Within r2SCAN+U, tetragonal KCr₂F₆ (I4̄m2) is found to have a maximum on-site magnetic moment of 3.10 Bohr magnetons, a saturation magnetization of 0.00 T and an energy of the lowest non-ferromagnetic order relative to the ferromagnetic state of -13 meV per magnetic atom.
Within DFT-r2SCAN, cubic CrMn (Pm3̄m) is found to have a shear modulus G of 62.1 GPa and a Young's modulus of elasticity of 149 GPa.